Simulation summary

## a-InGaZnO<sub>4</sub> cooled at a rate of 270 × 10¹² K/s, O atom (bonded to 2 Ga and 2 Zn; 3.61 Å from the defect) at an O vacancy (charge 0; the missing O was bonded to 1 In and 2 Zn; nearest metals Zn at 1.7 Å, Zn at 1.7 Å, In at 2.5 Å, Ga at 3.6 Å and Zn at 3.6 Å)
r2SCAN results
remark: such values missed their lab check; a learned potential made the glass; the sign means little, as η is near 1
¹⁷O quadrupolar coupling constant C_Q: 2.62 MHz
EFG asymmetry parameter η: 0.94